Computed values

PBEsol on HSE06 geometries run on a-Al2O3-coated a-In3GaZn2O8, In vacancy with added H (charge -2; 2.3 Å into the amorphous In3GaZn2O8 from the interface; nearest its centre are H at 0.8 Å, O at 1.0 Å and Zn at 1.5 Å) in a stack (remark: atoms' shifts narrowly missed their lab check; one small model of the interface; includes a wider rearrangement of the stack; atoms move off their sites) finished: initial-state contribution to the defect-induced In 3d binding-energy shift of an atom 2.7 Å from the defect's center = 0.06 eV, initial-state contribution to the defect-induced In 3d binding-energy shift of an atom 2.9 Å from the defect's center = -0.60 eV, initial-state contribution to the defect-induced O 1s binding-energy shift of an atom 3.0 Å from the defect's center = -0.33 eV, initial-state contribution to the defect-induced Zn 2p binding-energy shift of an atom 3.0 Å from the defect's center = -0.12 eV, initial-state contribution to the defect-induced In 3d binding-energy shift of an atom 3.2 Å from the defect's center = -0.41 eV, initial-state contribution to the defect-induced O 1s binding-energy shift of an atom 3.3 Å from the defect's center = -0.30 eV